First-principles data

crystal & space group & method & remark & ΔH_mix relative to In2GaAs3 (Cm) and Al2GaAs3 (Cm) [meV/atom] \\
\hline
AlIn7Ga4As12 & P1 & HSEsol & doubtful: it includes the strain energy of another functional's geometry & 3.631 \\